Calculated properties

According to r2SCAN, Al4Mn3Si2 [C2] has a ΔE_f of -0.21 eV atom⁻¹.
According to r²SCAN+U+rVV10, TiN2O6 [P1] has a ΔE_f of -1.25 eV atom⁻¹.
According to r²SCAN+rVV10, ZrAg4As3 [R-3m] has a ΔE_f of -0.19 eV atom⁻¹.
According to r²SCAN+rVV10, GeNbTe4Ti [Pm] has a ΔE_f of -0.54 eV atom⁻¹.